Computed values

wurtzite ZnO with S on 8.33% of the anion sites, stress-free, Zn48O44S4 cell
functional: DFT (PBEsol)
remark: not checked against measurements
ε_11^S (static, ⊥ c): 10.10
ε_∥(0) for E ∥ c at fixed strain: 11.13

wurtzite Zn0.67Mg0.33O with Na on 8.33% of the cation sites and compensating vacancies on 4.17% of the O sites, stress-free, one quasi-random Zn28Mg16Na4O46 cell
functional: DFT (r2SCAN)
remark: not checked against measurements
ε_11^S (static, ⊥ c): 7.32
ε_∥(0) for E ∥ c at fixed strain: 8.25